With r²SCAN+D3(BJ), we obtain for S-site Se (6-fold site) in trigonal Bi<sub>3</sub>TeS<sub>2</sub> (P-3m1) (1-in-12 replacement) (remark: doubtful) a c-axis lattice parameter of 23.65 Å.